With WC, we obtain for Ti2TaAl (space group P4/mmm) a formation energy of -0.2 eV per atom. Calculations on VZnHgGa (space group #139) with DFT-r2SCAN yield a formation energy of 0.1 eV per atom. With DFT-r2SCAN, we obtain for In4GaAs3P2 (space group Imm2) a formation energy of -0.1 eV per atom. Calculations on NbSn3Se8 (space group #156) with DFT-HSE06 (remark: doubtful: it includes the strain energy of another functional's geometry) yield a formation energy of -0.5 eV per atom. Calculations on Au4Hg3 (space group #71) with DFT-r2SCAN yield a formation energy of 0.1 eV per atom. With DFT-PBEsol, we obtain for ScMnPd4 (space group #216) a formation energy of -0.3 eV per atom. With DFT-r2SCAN, we obtain for BaSbH (space group P1) (remark: doubtful: it includes the strain energy of another functional's geometry) a formation energy of -0.8 eV per atom. With mBEEF, we obtain for Ti5Cu3Pt2 (space group #156) (remark: doubtful: it includes the strain energy of another functional's geometry) a formation energy of -0.1 eV per atom.